Pb2CN2Cl2 [C2/m] by PBEsol -> Voigt–Reuss–Hill shear modulus 14.99 GPa, modulus of elasticity (Hill average) 40.22 GPa, Poisson's ratio (Voigt–Reuss–Hill average) 0.341, polycrystalline longitudinal sound velocity 3.223 km/s, transverse sound velocity vt of the polycrystalline aggregate 1.582 km/s, Debye characteristic temperature from elastic data 192.3 K
F6NaRhSr [No. 149] by SevenNet-l3i5 (machine-learned potential) -> Voigt–Reuss–Hill shear modulus 21.47 GPa, modulus of elasticity (Hill average) 56.85 GPa, elastic tensor component C11 82.84 GPa, elastic tensor component C12 43.90 GPa, elastic tensor component C13 43.00 GPa, elastic tensor component C33 63.70 GPa
AlGa4Rh [No. 140] by MACE-MPA-0 (machine-learned potential) -> Voigt–Reuss–Hill shear modulus 39.86 GPa, modulus of elasticity (Hill average) 103.7 GPa, elastic tensor component C11 132.4 GPa, elastic tensor component C12 56.03 GPa, elastic tensor component C13 52.44 GPa, elastic tensor component C33 205.1 GPa
Ba4BiOP [No. 107] by MACE-MPA-0 (machine-learned potential) -> Voigt–Reuss–Hill shear modulus 16.00 GPa, modulus of elasticity (Hill average) 41.44 GPa, elastic tensor component C11 56.36 GPa, elastic tensor component C12 26.44 GPa, elastic tensor component C13 18.39 GPa, elastic tensor component C33 64.01 GPa
Ga2N2OSZn2 [No. 6] by PBEsol -> Voigt–Reuss–Hill shear modulus 58.20 GPa, modulus of elasticity (Hill average) 152.3 GPa, highest Γ-point phonon frequency of the simulation cell 629.8 cm^-1, formation energy referenced to the Pmc21 phases of ZnGaNO and ZnGaNS 66.60 meV per atom, Poisson's ratio (Voigt–Reuss–Hill average) 0.308, polycrystalline longitudinal sound velocity 6.238 km/s
Al5Ni2Ta [No. 139] by PET-OMat-S (machine-learned potential) -> Voigt–Reuss–Hill shear modulus 75.71 GPa, modulus of elasticity (Hill average) 191.7 GPa, elastic tensor component C11 224.3 GPa, elastic tensor component C12 81.45 GPa, elastic tensor component C13 105.3 GPa, elastic tensor component C33 197.6 GPa
HfK2O6Zr [No. 8] by MACE-MPA-0+D3(BJ) (machine-learned potential) -> Voigt–Reuss–Hill shear modulus 42.91 GPa, modulus of elasticity (Hill average) 112.5 GPa, highest Γ-point phonon frequency of the simulation cell 972.3 cm^-1, formation energy referenced to the C2/m phases of KHfO3 and KZrO3 -1.156 meV per atom, Poisson's ratio (Voigt–Reuss–Hill average) 0.311, polycrystalline longitudinal sound velocity 5.565 km/s
Au2In2La [No. 139] by MACE-MPA-0 (machine-learned potential) -> Voigt–Reuss–Hill shear modulus 16.79 GPa, modulus of elasticity (Hill average) 46.84 GPa, elastic tensor component C11 84.66 GPa, elastic tensor component C12 70.96 GPa, elastic tensor component C13 64.19 GPa, elastic tensor component C33 104.7 GPa
AlAsGa3P3 [No. 6] by PBEsol -> Voigt–Reuss–Hill shear modulus 47.73 GPa, modulus of elasticity (Hill average) 119.7 GPa, Poisson's ratio (Voigt–Reuss–Hill average) 0.254, HV (empirical estimate) 7.207 GPa, polycrystalline longitudinal sound velocity 5.991 km/s, transverse sound velocity vt of the polycrystalline aggregate 3.440 km/s
NiRu4Zr5 [No. 123] by MACE-MPA-0 (machine-learned potential) -> Voigt–Reuss–Hill shear modulus 56.17 GPa, modulus of elasticity (Hill average) 151.7 GPa, elastic tensor component C11 289.4 GPa, elastic tensor component C12 112.8 GPa, elastic tensor component C13 118.7 GPa, elastic tensor component C33 245.7 GPa
Cd4ZrSc3Bi4 [I-42m] by MACE-MPA-0 (machine-learned potential) -> Voigt–Reuss–Hill shear modulus 19.84 GPa, modulus of elasticity (Hill average) 51.66 GPa, highest Γ-point phonon frequency of the simulation cell 179.1 cm^-1, formation energy referenced to the P4/nmm phases of CdScBi and CdZrBi 3.794 meV per atom, Poisson's ratio (Voigt–Reuss–Hill average) 0.302, polycrystalline longitudinal sound velocity 2.952 km/s
AlCrFeHf [No. 216] by PBEsol -> Voigt–Reuss–Hill shear modulus 98.33 GPa, modulus of elasticity (Hill average) 246.3 GPa, elastic tensor component C11 275.2 GPa, elastic tensor component C12 110.9 GPa, elastic tensor component C44 110.9 GPa, max. atomic spin moment ms 2.534 μ_B
CaO12Sr3 [No. 5] by MACE-MPA-0 (machine-learned potential) -> Voigt–Reuss–Hill shear modulus 21.39 GPa, modulus of elasticity (Hill average) 57.77 GPa, highest Γ-point phonon frequency of the simulation cell 862.5 cm^-1, formation energy referenced to the Aea2 phases of SrO3 and CaO3 0.039 meV per atom, Poisson's ratio (Voigt–Reuss–Hill average) 0.350, polycrystalline longitudinal sound velocity 5.070 km/s
As2GaIn [No. 123] by MACE-MPA-0 (machine-learned potential) -> Voigt–Reuss–Hill shear modulus 29.78 GPa, modulus of elasticity (Hill average) 77.81 GPa, formation energy referenced to the Fm-3m phases of InAs and GaAs 46.29 meV per atom, Poisson's ratio (Voigt–Reuss–Hill average) 0.306, polycrystalline longitudinal sound velocity 4.059 km/s, transverse sound velocity vt of the polycrystalline aggregate 2.144 km/s
AlGaGe2Mn2 [No. 74] by PET-OMat-S (machine-learned potential) -> Voigt–Reuss–Hill shear modulus 54.68 GPa, modulus of elasticity (Hill average) 141.4 GPa, highest Γ-point phonon frequency of the simulation cell 331.5 cm^-1, formation energy referenced to the P4/nmm phases of MnGaGe and MnAlGe 1.775 meV per atom, Poisson's ratio (Voigt–Reuss–Hill average) 0.293, polycrystalline longitudinal sound velocity 5.361 km/s
Fe3InPb2 [Cmmm] by PET-OMat-S (machine-learned potential) -> Voigt–Reuss–Hill shear modulus 38.78 GPa, modulus of elasticity (Hill average) 98.65 GPa, Poisson's ratio (Voigt–Reuss–Hill average) 0.272, polycrystalline longitudinal sound velocity 3.549 km/s, transverse sound velocity vt of the polycrystalline aggregate 1.986 km/s, Debye characteristic temperature from elastic data 244.1 K
Br6CdCsSc [No. 149] by PET-MAD-S 1.6 (machine-learned potential) -> Voigt–Reuss–Hill shear modulus 6.26 GPa, modulus of elasticity (Hill average) 16.78 GPa, elastic tensor component C11 29.28 GPa, elastic tensor component C12 13.90 GPa, elastic tensor component C13 12.74 GPa, elastic tensor component C33 21.38 GPa
N5OZr6 [No. 12] by MACE-MPA-0 (machine-learned potential) -> Voigt–Reuss–Hill shear modulus 109.7 GPa, modulus of elasticity (Hill average) 284.0 GPa, highest Γ-point phonon frequency of the simulation cell 523.1 cm^-1, Poisson's ratio (Voigt–Reuss–Hill average) 0.294, polycrystalline longitudinal sound velocity 7.284 km/s, transverse sound velocity vt of the polycrystalline aggregate 3.933 km/s
FeRh3Sc4 [No. 139] by PET-OMat-S (machine-learned potential) -> Voigt–Reuss–Hill shear modulus 59.65 GPa, modulus of elasticity (Hill average) 154.9 GPa, elastic tensor component C11 204.1 GPa, elastic tensor component C12 102.3 GPa, elastic tensor component C13 77.69 GPa, elastic tensor component C33 228.3 GPa
HgMg4SeTe4 [No. 82] by PET-OMat-S+D3(BJ) (machine-learned potential) -> Voigt–Reuss–Hill shear modulus 12.08 GPa, modulus of elasticity (Hill average) 32.93 GPa, elastic tensor component C11 52.97 GPa, elastic tensor component C12 31.66 GPa, elastic tensor component C13 35.54 GPa, elastic tensor component C33 49.29 GPa
CoPt5Ni6 [Immm] by EAM (force field) -> Voigt–Reuss–Hill shear modulus 56.19 GPa, modulus of elasticity (Hill average) 154.6 GPa, Poisson's ratio (Voigt–Reuss–Hill average) 0.376, polycrystalline longitudinal sound velocity 4.249 km/s, transverse sound velocity vt of the polycrystalline aggregate 1.895 km/s, Debye characteristic temperature from elastic data 276.0 K
S3SeV3 [No. 8] by MACE-MPA-0 (machine-learned potential) -> Voigt–Reuss–Hill shear modulus 56.14 GPa, modulus of elasticity (Hill average) 134.4 GPa, highest Γ-point phonon frequency of the simulation cell 334.6 cm^-1, formation energy referenced to the C2/m phases of V3Se4 and V3S4 4.817 meV per atom, Poisson's ratio (Voigt–Reuss–Hill average) 0.197, polycrystalline longitudinal sound velocity 5.568 km/s
HfLi4Na4O8Sn [No. 2] by MACE-MPA-0 (machine-learned potential) -> Voigt–Reuss–Hill shear modulus 39.56 GPa, modulus of elasticity (Hill average) 98.01 GPa, highest Γ-point phonon frequency of the simulation cell 604.2 cm^-1, Poisson's ratio (Voigt–Reuss–Hill average) 0.239, polycrystalline longitudinal sound velocity 5.348 km/s, transverse sound velocity vt of the polycrystalline aggregate 3.133 km/s
FePt5Zn4 [No. 123] by MACE-MPA-0 (machine-learned potential) -> Voigt–Reuss–Hill shear modulus 70.15 GPa, modulus of elasticity (Hill average) 186.5 GPa, elastic tensor component C11 295.0 GPa, elastic tensor component C12 104.3 GPa, elastic tensor component C13 150.1 GPa, elastic tensor component C33 239.9 GPa
Au4Sc5Zr [No. 123] by SevenNet-l3i5 (machine-learned potential) -> Voigt–Reuss–Hill shear modulus 22.84 GPa, modulus of elasticity (Hill average) 63.40 GPa, elastic tensor component C11 118.8 GPa, elastic tensor component C12 77.58 GPa, elastic tensor component C13 84.21 GPa, elastic tensor component C33 118.8 GPa
S5SeW3 [No. 8] by GFN1-xTB (tight binding) (remark: doubtful: it relaxed to a cell whose proportions differ from the given one's by over 8%) -> Voigt–Reuss–Hill shear modulus 38.41 GPa, modulus of elasticity (Hill average) 95.19 GPa, formation energy referenced to the R3m phases of WS2 and WSe2 -11.87 meV per atom, Poisson's ratio (Voigt–Reuss–Hill average) 0.239
Co6MnP4 [No. 187] by MACE-MPA-0 (machine-learned potential) -> Voigt–Reuss–Hill shear modulus 96.91 GPa, modulus of elasticity (Hill average) 253.0 GPa, elastic tensor component C11 362.4 GPa, elastic tensor component C12 143.0 GPa, elastic tensor component C13 161.5 GPa, elastic tensor component C33 296.9 GPa
Co3GaZr8 [No. 89] by MACE-MPA-0 (machine-learned potential) -> Voigt–Reuss–Hill shear modulus 25.31 GPa, modulus of elasticity (Hill average) 70.65 GPa, highest Γ-point phonon frequency of the simulation cell 180.8 cm^-1, formation energy referenced to the I4/mcm phases of Zr2Co and Zr2Ga 20.66 meV per atom, Poisson's ratio (Voigt–Reuss–Hill average) 0.396, polycrystalline longitudinal sound velocity 4.546 km/s
GdCuO2 [R-3m] by SevenNet-l3i5 (machine-learned potential) -> Voigt–Reuss–Hill shear modulus 29.59 GPa, modulus of elasticity (Hill average) 81.53 GPa, elastic tensor component C11 153.0 GPa, elastic tensor component C12 62.18 GPa, elastic tensor component C13 87.56 GPa, elastic tensor component C33 268.8 GPa
GeO8Si2Zn2 [No. 12] by SevenNet-l3i5 (machine-learned potential) -> Voigt–Reuss–Hill shear modulus 41.90 GPa, modulus of elasticity (Hill average) 106.3 GPa, Poisson's ratio (Voigt–Reuss–Hill average) 0.269, polycrystalline longitudinal sound velocity 5.538 km/s, transverse sound velocity vt of the polycrystalline aggregate 3.115 km/s, Debye characteristic temperature from elastic data 457.6 K
La2Ni3Ge [P-6m2] by PET-OMat-S (machine-learned potential) -> Voigt–Reuss–Hill shear modulus 28.31 GPa, modulus of elasticity (Hill average) 76.70 GPa, elastic tensor component C11 137.9 GPa, elastic tensor component C12 89.31 GPa, elastic tensor component C13 56.72 GPa, elastic tensor component C33 120.0 GPa
GeNi5 [No. 12] by PET-OMat-S (machine-learned potential) -> Voigt–Reuss–Hill shear modulus 64.88 GPa, modulus of elasticity (Hill average) 174.6 GPa, Poisson's ratio (Voigt–Reuss–Hill average) 0.346, polycrystalline longitudinal sound velocity 5.500 km/s, transverse sound velocity vt of the polycrystalline aggregate 2.670 km/s, Debye characteristic temperature from elastic data 400.1 K